Calculated properties

Tin incorporated on the selenium sublattice in stannite-type copper zinc germanium selenide (site fraction 1/16) was studied in DFT-LDA (remark: doubtful: it includes the strain energy of another functional's geometry), where its substitution energy equals 1.87 eV.
Within GGA-PBEsol, vanadium incorporated on the hafnium sublattice in a sheet of Hf3S4Se2 (site fraction 1/12) is found to have an electron affinity of 5.68 eV.
Within DFT-LDA, the (110) face of tetragonal LaSc2Al3 (space group P4/mmm) (thickness t = 12.2 Å) is found to have a work function of 3.63 eV.
The (001) face of orthorhombic LaPdSn2 (space group Cmcm) (thickness t = 6.9 Å) was studied in GGA-PBEsol, where its surface energy equals 0.97 J/m2.
The (11-20) face of rhombohedral RuCoNi2 (space group R-3m) (thickness t = 6.3 Å) was studied in HSE06 hybrid DFT (remark: doubtful: it includes the strain energy of another functional's geometry), where its surface energy equals 1.55 J/m2.
Within GGA-PBEsol, a neutral gallium-site vacancy (site 2 of 5) in trigonal Ga5AlP2As4 (space group P3m1) (36 atoms per supercell) is found to have a theoretical widest gap near the Fermi level of 0.662 eV and a theoretical gap between filled and empty levels of 0.000 eV.
A neutral Zn vacancy (site 3 of 3) in Mn2Zn5Ga (space group Pbam) (32-atom cell) was studied in DFT-LDA, where its density of states within about 0.4 eV of the Fermi level equals 0.540 states/eV per atom, its spin polarisation near the Fermi level equals -19.50 %, its net spin moment of the cell equals 20.65 μB and its largest spin moment on one atom equals 2.892 μB.
Within r2SCAN meta-GGA, the (010) face of orthorhombic Al2BAs3 (space group Imm2) (thickness t = 5.7 Å) is found to have an ionization energy of 4.73 eV.
Within HSE06 hybrid DFT, a neutral cobalt-site vacancy (site 3 of 4) in monoclinic TaNb2MoCo8 (space group Cm) (36 atoms per supercell) is found to have a density of states within about 0.4 eV of the Fermi level of 0.483 states/eV per atom and a spin polarisation near the Fermi level of 13.18 %.
monoclinic VSnS2Se2 (space group P2/m) was studied in MS0, where its net moment equals 0.19 μB/atom.
Within r2SCAN-L, Sn2Ge2BSi7 (space group P1) (middle pair) (remark: doubtful: it includes the strain energy of another functional's geometry) is found to have an interaction energy of the pair (negative for attraction) of 0.257 eV.
Within vdW-DF2, scandium incorporated on the bismuth sublattice in trirutile MgBi2O6 (site fraction 1/8) (remark: doubtful: it includes the strain energy of another functional's geometry) is found to have a substitution energy of -4.87 eV.
Within r2SCAN meta-GGA, a neutral germanium-site vacancy (site 2 of 2) in monoclinic ZrTiGe2O8 (space group P2) (24 atoms per supercell) is found to have a net spin moment of the cell of 4 μB and a largest spin moment on one atom of 0.719 μB.
tetragonal HfCoSi (space group I4/mmm) was studied in r2SCAN meta-GGA, where its lattice constant a equals 3.699 Å, its lattice constant c equals 12.71 Å, its density equals 10.14 g/cm³, its mean distance to the nearest neighbour equals 2.449 Å and its shortest distance between two atoms equals 2.318 Å.
Within r2SCAN+SOC, tetragonal Ta2VW3 (space group P4/mmm) is found to have a volume of 16.0 Å³/atom.
Within r2SCAN meta-GGA, Cd substituting for Tl in BaTlAs (space group P3m1) (1 in 9) is found to have a substitution energy of 0.39 eV.
A neutral calcium-site vacancy in monoclinic CaPdAs2 (space group P2_1/m) (supercell size: 32 atoms, reference: pure elements) was studied in HSE06 hybrid DFT (remark: doubtful: it includes the strain energy of another functional's geometry), where its defect formation energy equals 3.69 eV.
Within N12, triclinic Y3Ag3Al7Ge (space group P-1) (middle pair) is found to have a density of states within about 0.4 eV of the Fermi level of 0.405 states/eV per atom.
A neutral oxygen-site vacancy (site 4 of 5) in rhombohedral Cd2In2O5 (space group R3m) (36 atoms per supercell) was studied in DD-r2SCANH, where its theoretical widest gap near the Fermi level equals 1.009 eV and its theoretical gap between filled and empty levels equals 1.009 eV.
orthorhombic HfTiRu (space group Cmcm) was studied in GGA-PBEsol, where its volume equals 16.4 Å³/atom.
Neutral cobalt on the gold site in tetragonal Sr2CoAuN (space group P4/mmm) (supercell size: 30 atoms, reference: pure elements) was studied in PET-OMat-S (machine-learned potential), where its defect formation energy equals 2.88 eV.
monoclinic La6CuSe5 (space group C2/m) was studied in r2SCAN meta-GGA, where its volume equals 28.5 Å³/atom.
Within r2SCAN meta-GGA, the (110) surface of YTi2Co3 (space group P4/mmm) (10.5 Å film) is found to have a mean distance to the nearest neighbour of 2.500 Å, a distance between the film's outermost nuclei of 9.600 Å and a shortest distance between two atoms of 2.323 Å.
tetragonal Sr2Ir2GaGe (space group P4mm) was studied in OFR2, where its density of states within about 0.4 eV of the Fermi level equals 0.489 states/eV per atom.